Computed values

We ran r2SCAN on HSE06 geometries on a Zr-for-Al substitution (Zr$_{Al}$) in w-aluminium nitride (charge 0, spin 1/2, about Cs symmetry, nucleus: Al with 4 N at 1.87 to 1.92 Å, 3.01 Å from the atom with the most spin) and found that its aluminum-27 nuclear quadrupole coupling eQV_zz/h is -2.54 MHz and its spin density integrated over the atom's Voronoi cell is 0.013 electrons.

When Ge on Al's site next to Ge on Al's site in alpha-Al2O3 in R-3c (charge +1, spin 1/2, about C3 symmetry, nucleus: Al with 6 O at 1.83 to 2.00 Å, 3.4 Å from the atom with the most spin, mean of 3 alike) is calculated with HSE06 (remark: this charge is never the stable one; the sign means little, as η is near 1), the aluminum-27 nuclear quadrupole coupling eQV_zz/h is -2.98 MHz and the asymmetry parameter of the electric-field-gradient (EFG) tensor is 0.92.